We ran r2SCAN+rVV10 on initially bare NiAl(110), after adsorbing 8.7 O per nm² (0.92 nm² cell) (remark: a rebuilt layer, which a real surface needn't reach; this method missed its lab check on level shifts) and found that its Φ(modified) − Φ(unmodified) is 0.62 eV.

When the Mg–Mg complex (MgAl–MgAl) in θ-Al2O3 (C2/m, No. 12) (charge 0, spin 1, on the Al site with 6 O at a mean 1.93 Å and the Al site with 6 O at a mean 1.93 Å, about Ci symmetry, nucleus: O with 3 Al at 1.77 to 1.88 Å, 2.61 Å from the atom with the most spin, mean of 2 alike) is calculated with DD-PBE0 on HSE06 geometries, the isotropic ¹⁷O HFCC is -6.00 MHz, the ¹⁷O anisotropic hfi parameter (A∥ − a)/2 is -4.16 MHz, the C_Q(¹⁷O) is 3.98 MHz and the spin density integrated over the atom's Voronoi cell is 0.044 electrons.

We ran RPBE//r2SCAN+rVV10 on the reaction O-H* + TiCl4 → O-TiCl3* + HCl (first ligand exchange) on (10-10) face of AlN with all outermost Al singly OH-terminated and all outermost N singly H-terminated (cell area 0.93 nm²) (remark: r2SCAN+rVV10 missed its lab check on barriers; a higher saddle may lie on the way; other bonds change too) and found that its activation energy, taken as the largest minimum-to-saddle rise is 0.72 eV, its energy of the transition state with respect to the infinitely separated reactants is 0.74 eV and its reverse energy barrier, maximum climb from a local minimum to a saddle point is 0.51 eV.

When the C–C complex (CN–CB) in cubic BN (q = 0, C3v) is calculated with PBEsol at r2SCAN's lattice, the bond length r(C–C) in the defect center is 1.494 angstrom.

We ran r2SCAN+rVV10 with HSE06 band edges on an Ir atom occupying an Al lattice site (IrAl) in AlSb and found that its E_ZPL (hole capture, initial charge -1) is 1.04 eV, its d_FC (hole capture, initial charge state -1) is 0.12 eV, its average vibrational quantum for hole capture by a center of charge -1 is 27 meV, its lower-bound Huang-Rhys factor for capture of a hole by the defect with charge -1 is 4.4, its classical barrier height E_b for nonradiative h⁺ capture at q = -1 is 1.85 eV and its emission linewidth at 300 K for hole capture by the -1 charge state is 0.19 eV.

When a Si dangling bond (backed by three N) near the interface of Si3N4 on the polar faces of Al0.25Ga0.75N (1.0 Å into the amorphous Si3N4 from interface 2, the N face, (000-1), of Al0.25Ga0.75N against Si3N4, total charge 0, reaction: Si-H + H′2 → Si-H′ + HH′) is calculated with r2SCAN + transition-state theory with a kT/h prefactor (remark: one path at one site in one model; not checked against measurements), the log10 of the ZPE-corrected forward rate constant in s⁻¹ at 125 °C is -8.3, the log10 of the ZPE-corrected forward rate constant in s⁻¹ at 400 °C is 0.6, the decadic logarithm of the ZPVE-corrected rate constant of the reverse reaction in s⁻¹ at 125 °C is -17.6 and the decadic logarithm of the ZPVE-corrected rate constant of the reverse reaction in s⁻¹ at 400 °C is -4.9.

We ran PBE0-D3(BJ)/SMD//B3LYP-D4 on the aqueous cleavage of the Si-O bond of Si(OSiH3)2(CH3)-OSiH3 (a cluster model of a low-k organosilicate) by water (helped by acetic acid) (extra explicit waters: 3, etchant: 1 M, mechanism: associative) (remark: this method missed its lab check) and found that its Gibbs free energy of the reactant complex relative to the separated reactants at 25 °C is 23.2 kJ mol⁻¹, its G_rel of the intermediate (adduct, 25 °C, separated reactants as reference) is 81.0 kJ mol⁻¹, its G(TS2) − ΣG(isolated reactants) for Si–O bond breaking with 2 H transfers at 25 °C is 91.1 kJ mol⁻¹ and its Gibbs energy ΔG of the post-reactive complex relative to the reactants at infinite separation (25 °C) is 27.5 kJ mol⁻¹.

We ran HSE06 on r2SCAN geometries on rhombohedral InGaZnO4 (R3m) with La substituting for 11.1% of the Zn (1.4×10²¹ dopants per cm³) (layered Ga/Zn ordering, periodically repeated neutral impurities, r2SCAN lattice of the pure host crystal, spin-orbit coupling not included) (remark: not checked against measurements) and found that its number of conduction electrons per impurity atom is 1 and its theoretical band gap E_g of the undoped host is 2.995 eV.

When an antiparallel bilayer of H-WTe2 on SnS2 with its upper layer shifted 5/6 of the cell's long diagonal from AbC CbC stacking (sites lettered from the bottom, anions in capitals, strained to a common lattice, AbC AcA is at 1/3) is calculated with r2SCAN+rVV10 (remark: not checked against measurements; rough, as the gap is nearly or fully closed), the energy relative to AbC AcA stacking is 60.74 meV per unit cell, the interlayer separation measured between the facing planes of atoms is 3.720 angstrom and the ΔV (top vacuum − bottom vacuum) is 186.5 mV.

When Mg diffusion via vacancies in cubic AuAl2 (Fm-3m, No. 225) (on the Al sublattice, in a pair with one Al vacancy) is calculated with optB86b-vdW on r2SCAN geometries (remark: the same calculation in r2SCAN missed its lab check), the activation energy of diffusion at a fixed vacancy concentration is 0.90 eV.

We ran collision-limit rate theory on ωB97M-V//ωB97X-D3(BJ) on the gas-phase ligand exchange Hf(N(CH3)2)4 + AlH(CH3)2 → HfH(N(CH3)2)3 + Al(N(CH3)2)(CH3)2 (remark: not checked against measurements; no saddle was found, and the real rate may be far lower; the pair may be trapped as a complex) and found that its base-10 logarithm of an upper bound on the probability of reaction per collision (100 °C, high-pressure limit) is -0.4, its base-10 logarithm of an upper bound on the probability of reaction per collision (200 °C, high-pressure limit) is -0.4, its base-10 logarithm of an upper bound on the probability of reaction per collision (300 °C, high-pressure limit) is -0.4 and its base-10 logarithm of an upper bound on the probability of reaction per collision (400 °C, high-pressure limit) is -0.4.

We ran r²SCAN on a Si vacancy near the interface of nitrided SiO2 on Si0.75Ge0.25(110) strained to Si (distance 2.7 Å into Si0.75Ge0.25 from interface 1, 2 Ge + 2 Si coordinated site, E_F at VBM of Si0.75Ge0.25, elemental Si reference) (remark: one site in one model; not checked against measurements) and found that its E_form(q = -1) is 3.34 eV and its E_form(q = -2) is 4.00 eV.

When a V_O centre in the near-interface region of the SiO2/4H-SiC(11-20) system (0.0 Å into the amorphous SiO2 from interface 1, total charge +1, reaction: Si-H-Si → Si-Si + H on a nearby anion) is calculated with HISS + transition-state theory with a kT/h prefactor (remark: one path at one site in one model; not checked against measurements), the log10 of the ZPE-corrected forward rate constant in s⁻¹ at 125 °C is -11.4, the log10 of the ZPE-corrected forward rate constant in s⁻¹ at 400 °C is -1.3, the decadic logarithm of the ZPVE-corrected rate constant of the reverse reaction in s⁻¹ at 125 °C is -10.5 and the decadic logarithm of the ZPVE-corrected rate constant of the reverse reaction in s⁻¹ at 400 °C is -0.7.

We ran LAK on r2SCAN geometries on an O atom (bonded to 2 In and 1 Ga at 1.84 to 2.14 Å) in amorphous oxide with a metal composition of In:Ga:Zn = 10:1:1 (pristine, quenched model 5) (remark: such values missed their lab check; a learned potential made the glass) and found that its C_Q(¹⁷O) is 4.33 MHz.

When a Pca2_1 Hf0.5Zr0.5O2 (100) slab in vacuum (6 cation layers) (polar axis c, Hf and Zr in alternate planes, 1×2 cell, bare, doped with 1 N for O and 1 F for O per 51 Å² cell, dopants in the outermost cation layer at the face with the lower vacuum level before doping) is calculated with r2SCAN+rVV10 (remark: this method missed its lab check; the doped film is only metastable; the doped film is only metastable with the dopants in the middle), the energy change on dopant segregation from the middle of the slab (negative if energetically preferred) is -0.832 eV per N.

We ran LAK ΔSCF on r2SCAN geometries on an O atom (bonded to 2 Hf at 2.10 to 2.25 Å and 2 W at 2.14 to 2.28 Å; 2.9 Å from the defect's centre; 1.7 Å into the amorphous HfO2 from the electrode's outer plane) at interstitial H (1.2 Å outside the electrode's outer plane) in a stack of W(110)–amorphous HfO2–W(110) junction with O added at an areal density of 6.2 nm⁻² (remark: atoms' shifts narrowly missed their lab check; one small model of the interface; the stack has a lower, rebuilt form; the shift's zero is unsure by a few tenths of an eV) and found that its shift in the oxygen 1s core-electron binding energy from its mean between 3 and 5.5 Å from the metal in defect-free amorphous HfO2 is -0.26 eV.

When a Co atom occupying a Ti lattice site (CoTi) in rutile TiO2 (P4_2/mnm, No. 136) (M_tot = 1 μ_B at q = 0, M_tot = 2 μ_B at q = -1, metastable state at q = -1) is calculated with r²SCAN (remark: the same atoms are lower as another defect; a lower electronic state was found; depends on the cell's size), the ΔQ (0/-1) is 2.07 amu^½ Å and the largest shift in atomic position between the relaxed 0 and -1 charge states is 0.15 angstrom.

When a Mo atom occupying a Ga lattice site (MoGa) in GaAs (most favourable atomic arrangement for each defect charge) is calculated with r²SCAN, the ΔV_rel (q = -1, E_F = E_V) is 2.4 Å^3, the relaxation volume ΔV_rel of the -1 charge state, Fermi energy at the conduction band edge is -15.3 Å^3, the slope of defect formation energy vs. (001) biaxial tensile strain, charge state -1, Fermi level at VBM is -12 meV/% and the dE^f/dε under [110] uniaxial tension, charge state -1, E_F = E_V is -6 meV/%.

When one impact of a neutral 25 eV Br atom on Si(100)-2×1 fully covered by Br-Si-Si-Br dimers (normal incidence, impact parameter 0.93 Å to Br (2.1 Å above the top) and 0.70 Å to Si (at the top), slab at 0 K, depths below the host's highest atom, negative above it) is calculated with r2SCAN molecular dynamics (remark: one trajectory, not a mean), the instantaneous slab kinetic energy (t = 1.2 fs) is 0.00 eV, the instantaneous slab kinetic energy (t = 9.2 fs) is 0.00 eV, the instantaneous slab kinetic energy (t = 17.3 fs) is 0.00 eV, the instantaneous slab kinetic energy (t = 25.4 fs) is 0.02 eV, the instantaneous slab kinetic energy (t = 34.1 fs) is 1.14 eV and the instantaneous slab kinetic energy (t = 37 fs) is 3.26 eV.

We ran r²SCAN on a B atom occupying a Se lattice site (BSe) in ZnSe (defect charge -1, spin magnetic moment 2 μ_B) and found that its B off-centering distance d_off is 0.01 angstrom.

When the gas-phase silylation WBr5 + SiHCl3 → W(SiCl3)Br4 + HBr is calculated with ωB97X-D3(BJ), the S(TS) − S(separated reactants) at 298 K and 1 bar on the doublet spin surface is -179.2 J/(mol K) and the ΔZPE‡ (doublet, relative to separated reactants) is -6.9 kJ mol⁻¹.

When substitutional Mn (MnGe) in Ge (at the measured lattice, charge -1, spin 2, about Cs symmetry, nucleus: Ge with 3 Ge at 2.42 to 2.46 Å and 1 Mn at 2.46 Å, 2.46 Å from the atom with the most spin, mean of 2 alike) is calculated with DD-PBE0 on HSE06 geometries, the spin density integrated over the atom's Voronoi cell is -0.014 electrons.

When a C atom (bonded to 3 H and N; one of 2 alike) of intact adsorbed SiH3(NMe2) on bare Al(111) (coverage 0.91 per nm²) is calculated with r2SCAN on r2SCAN+rVV10 geometries (remark: the hole is probably overscreened in this small cell), the final-state Bader charge of C, including the core-hole charge is -0.83 e and the gain in QTAIM electron population of the adsorbate due to the core hole (exaggerates the charge transfer) is 0.42.

When the dissociation of adsorbed RuCl2(CO)3 into adsorbed RuCl2(CO)2 and CO on the Ru/Si-terminated (110) surface of CsCl-structured RuSi bearing 14.4 Si atoms per nm² (supercell area of 0.97 nm²) is calculated with optB88-vdW//rev-vdW-DF2 (remark: the same calculation in rev-vdW-DF2 missed its lab check on clean surfaces' barriers; the surface itself rearranges; the barrier may be too high, as the path starts above the reactants' lowest state; only an estimate, as no saddle converged), the activation energy (E_a) relative to the adsorbed reactant state is 1.01 eV.

When the overall reaction Pt(CH3)2(CO)2(g) + (1/2) CH3OH(g) = Pt(s) + (5/2) CO(g) + 2 CH4(g) is calculated with r2SCAN+rVV10//rev-vdW-DF2 (remark: this method missed its lab check, putting depositions too far uphill), the reaction energy without zero-point or thermal corrections is 0.03 eV, the free energy of reaction, ΔG_r, at 200 °C and a partial pressure of 1 bar for each gas is -1.92 eV, the free energy of reaction, ΔG_r, at 300 °C and a partial pressure of 1 bar for each gas is -2.29 eV and the free energy of reaction, ΔG_r, at 400 °C and a partial pressure of 1 bar for each gas is -2.65 eV.

When an O atom (bonded to 4 In; 3.94 Å from the defect) at an O vacancy with one H 2.3 Å away (charge -1; as H on metal; the missing O was bonded to 1 In and 2 Zn; the metals nearest to the vacant site are Zn at 1.5 Å, Zn at 1.6 Å, In at 1.8 Å, In at 3.0 Å and In at 3.7 Å) in amorphous InZnO_x (In/Zn = 5/1) is calculated with r²SCAN (remark: not checked against measurements; a learned potential made the glass; it may ionize in a larger cell; metals trap two of the electrons, and in HSE06 such forms are almost never as stable as charge +1; without the cell's charged background, about 0.2 eV higher per unit of positive charge; with the core hole its sign may differ), the O 1s BE shift (initial state only) vs. mean O BE of the defect-free film is -0.14 eV and the initial-state O 1s core-level binding energy shift relative to the same atom in the defect-free structure is -0.03 eV.

We ran rev-vdW-DF2 on the band of the antisymmetric stretch of H bonded to Hf and Si (mixed with the symmetric stretch of H bonded to Hf and Si; the higher in wavenumber of 2 such; one mode per cell) at the reacting site after the step O-H* + SiH3(NSi2H6) → O-SiH3* + disilazane on OH-covered monoclinic HfO2(-111) (2.3 terminal OH nm⁻², 2.3 bridging OH nm⁻²) (1.3 nm² surface cell) (remark: such values missed their lab check in r2SCAN+rVV10; the product may have lower forms) and found that its harmonic normal-mode frequency is 1633 cm⁻¹.

When the reaction Zn* + 2 F* + H2O(g) → Zn vacancy + ZnF(OH)(g) + HF(g) at a top Zn atom (originally bonded to 5 F) on (110)-oriented ZnF2 surface (1.65 nm² supercell) is calculated with ωB97M-V//r2SCAN+rVV10 (remark: r2SCAN+rVV10 missed its lab check on which materials etch), the overall reaction energy, normalised to the number of atoms removed is 4.15 eV.

We ran r2SCAN+rVV10 on the reaction CH3* → CH2* + H* (decomposition of an adsorbed fragment; the group's H moves to a surface P atom that is three or more bonds from its site, and its C atom bonds to a surface In atom that is two bonds from its site) at two bonded surface atoms (In-CH3 and P-H) on otherwise clean InP(110) (1.47 nm² cell) (remark: not checked against measurements) and found that its energy of the products relative to the reactants is 1.97 eV and its ΔE_r to the product at the lowest-energy site found is 1.10 eV.

We ran LDA on t-phase ZrO2 (space group P42/nmc) with 6.25 cation% Y and 3.12 cation% Mo (relaxed lattice parameters and positions (zero stress), one Zr29Y2MoO64 SQS, no configurational averaging) (remark: the same calculation in r2SCAN+rVV10 missed its lab check) and found that its ε_r^S (static, mean) is 35.5, its minimum principal value of the static relative permittivity tensor at fixed strain is 23.8, its middle eigenvalue of the static dielectric tensor at fixed strain is 40.7 and its highest principal static relative permittivity at constant strain is 42.0.

When diffusion of the pair of substitutional Al and a vacancy on Si sites along the (011) twin boundary in MnP-type NiSi is calculated with RPBE (remark: not checked against measurements), the barrier height for diffusive migration along [100] is 1.25 eV, the barrier height for diffusive migration along [01-1] is 1.25 eV, the minimum migration barrier over directions, relative to the bulk value is -0.09 eV and the migration barrier in the easiest direction minus the bulk's, plus the segregation energy is -0.35 eV.

When the surface reaction MoO2Br2_ads → MoO2Br_ads + Br_ads on Mo(110) with 10.7 × 10¹⁴ cm⁻² of preadsorbed NH (supercell area of 1.12 nm²) is calculated with rev-vdW-DF2 (remark: this method missed its lab check on clean surfaces' barriers; the layer rearranges into a higher form than its reference, and a lower one may exist), the activation energy (E_a) relative to the adsorbed reactant state is 0.75 eV, the apparent activation barrier, referenced to the gas-phase reactant is -2.26 eV and the change in transition-state energy from the clean surface, with both energies relative to the gas is 2.92 eV.